We ran r2SCAN+rVV10 on RbAuI₃ (rubidium gold iodide) in C2/m, #12 and found that its density-of-states mass of the electrons is 1.10 mₑ, its electron mass in the lightest direction is 0.11 mₑ, its electrons' distance to the next band at their edge is 2.72 eV, its density-of-states mass of the holes is 1.03 mₑ, its hole mass in the lightest direction is 0.25 mₑ and its hole mass in the heaviest direction is 3.08 mₑ.
When matlockite-type BiOI is calculated with r2SCAN+rVV10, the density-of-states mass of the electrons is 0.76 mₑ, the electron mass in the lightest direction is 0.21 mₑ, the electron mass in the heaviest direction is 15.23 mₑ, the electrons' distance to the next band at their edge is 0.63 eV, the density-of-states mass of the holes is 3.72 mₑ and the hole mass in the lightest direction is 0.51 mₑ.
We ran r2SCAN+rVV10 on RaCd₂As₂ (radium cadmium arsenide) in I4/mmm, #139 and found that its density-of-states mass of the electrons is 0.38 mₑ, its electron mass in the lightest direction is 0.21 mₑ, its electron mass in the heaviest direction is 1.03 mₑ, its electrons' distance to the next band at their edge is 0.61 eV, its density-of-states mass of the holes is 0.44 mₑ and its hole mass in the lightest direction is 0.07 mₑ.
We ran r2SCAN+D4 on TaMoSe₃Br in P3m1, #156 and found that its density-of-states mass of the electrons is 2.02 mₑ, its electrons' least distance to the next band, among the states near their edge is 1.29 eV, its electron mass in the lightest direction is 0.51 mₑ, its electrons' distance to the next band at their edge is 1.43 eV, its density-of-states mass of the holes is 3.04 mₑ and its holes' least distance to the next band, among the states near their edge is 0.93 eV.
When delafossite AgScO2 in R-3m is calculated with r2SCAN, the density-of-states mass of the electrons is 0.79 mₑ, the electron mass in the lightest direction is 0.31 mₑ, the electron mass in the heaviest direction is 1.34 mₑ, the electrons' distance to the next band at their edge is 2.15 eV, the density-of-states mass of the holes is 4.05 mₑ and the hole mass in the lightest direction is 0.82 mₑ.
We ran r2SCAN on thenardite-type Cd₂SiO₄ and found that its density-of-states mass of the electrons is 0.32 mₑ, its electron mass in the lightest direction is 0.29 mₑ, its electron mass in the heaviest direction is 0.35 mₑ, its electrons' distance to the next band at their edge is 3.69 eV, its density-of-states mass of the holes is 4.67 mₑ and its hole mass in the lightest direction is 2.86 mₑ.
We ran r2SCAN on InGaS₃ (indium gallium sulfide) in R3m, #160 and found that its density-of-states mass of the electrons is 0.20 mₑ, its electron mass in the lightest direction is 0.18 mₑ, its electron mass in the heaviest direction is 0.29 mₑ, its electrons' distance to the next band at their edge is 2.18 eV, its density-of-states mass of the holes in r2SCAN is 7.19 mₑ and its hole mass in the lightest direction is 1.17 mₑ.
We ran r2SCAN+rVV10 on chalcopyrite ZnSnP2 in I-42d and found that its density-of-states mass of the electrons is 0.11 mₑ, its electron mass in the lightest direction is 0.11 mₑ, its electron mass in the heaviest direction is 0.12 mₑ, its electrons' distance to the next band at their edge is 0.28 eV, its density-of-states mass of the holes is 1.29 mₑ and its hole mass in the lightest direction is 0.40 mₑ.
We ran r2SCAN+rVV10 on In₂TeSe₂ in Cm, #8 and found that its density-of-states mass of the electrons is 0.119 mₑ, its electron mass in the lightest direction is 0.118 mₑ, its electron mass in the heaviest direction is 0.14 mₑ, its electrons' distance to the next band at their edge is 1.22 eV, its density-of-states mass of the holes is 4.69 mₑ and its hole mass in the lightest direction is 0.987 mₑ.
When Ba₂GaSbO₆ in Fm3̄m, #225 is calculated with r2SCAN, the density-of-states mass of the electrons is 0.18 mₑ, the electron mass in the lightest direction is 0.19 mₑ, the electron mass in the heaviest direction is 0.19 mₑ, the electrons' distance to the next band at their edge is 4.63 eV, the density-of-states mass of the holes is 6.41 mₑ and the hole mass in the lightest direction is 1.90 mₑ.
We ran r2SCAN+D4 on GaTeI in P3m1, #156 and found that its density-of-states mass of the electrons is 0.17 mₑ, its electrons' least distance to the next band, among the states near their edge is 2.84 eV, its electron mass in the lightest direction is 0.13 mₑ, its electron mass in the heaviest direction is 0.33 mₑ, its electrons' distance to the next band at their edge is 2.96 eV and its density-of-states mass of the holes is 2.79 mₑ.
We ran r2SCAN+rVV10 on CdIn₂Se₄ (cadmium indium selenide) in P4̄2m, #111 and found that its density-of-states mass of the electrons is 0.15 mₑ, its electron mass in the lightest direction is 0.15 mₑ, its electron mass in the heaviest direction is 0.17 mₑ, its electrons' distance to the next band at their edge is 1.42 eV, its density-of-states mass of the holes is 3.59 mₑ and its hole mass in the lightest direction is 0.82 mₑ. In experiments on it, the electron mass is 0.15 m_e (α, 300 K, thermoelectric power).